crystal, space group, system, theory, calculated bandgap [eV]
AgZn₃B, No. 191, 6 GPa, WC, 0.00